Formula & Method & Remark & Result \\
\hline
one N atom on free-standing monolayer 1H-MoS2 with O in place of one S of the upper face & transition-state theory on rev-vdW-DF2 on r2SCAN+rVV10 geometries & not checked against measurements; the atom probably desorbs more easily than it passes; rough, by a factor of ten or more; no tunnelling & log10 of the hopping rate through the sheet in s⁻¹ from the landing site of a guest approaching from above, 25 °C -11.8; log10 of the hopping rate through the sheet in s⁻¹ from the landing site of a guest approaching from above, 400 °C 1.6 \\
Si/graphene (one Si atom, pristine free-standing sheet) & transition-state theory on r2SCAN+rVV10 & not checked against measurements; bonds of the sheet break open; the atom probably desorbs more easily than it passes; assumes that the spin changes freely; rough, by a factor of ten or more; no tunnelling & decadic logarithm of the rate coefficient in s⁻¹ for surmounting the through-sheet barrier from the landing site at 25 °C -100.1; base-10 logarithm of the rate prefactor in s⁻¹ for passing through the sheet from the landing position, T = 25 °C 11.3; decadic logarithm of the rate coefficient in s⁻¹ for surmounting the through-sheet barrier from the landing site at 400 °C -37.9; base-10 logarithm of the rate prefactor in s⁻¹ for passing through the sheet from the landing position, T = 400 °C 11.4 \\